Calculated properties

crystal; symmetry; case; functional; remark; classical capture barrier from the configuration-coordinate curves (electron capture at charge -1) [eV]; Marcus capture barrier (electron capture at charge -1) [eV]; Marcus capture barrier (hole capture at charge -2) [eV]
InGaZnO4; P2/m; vacancy of Ga next to interstitial H, with its cations ordered, net spin 1 μB at charge -1 and 0 μB at charge -2; HSE; "one charge is never the lowest (negative U); the carrier changes its orbital on the way; such barriers missed their lab check, and real ones can be far lower"; 0.06; 0.16; 0.03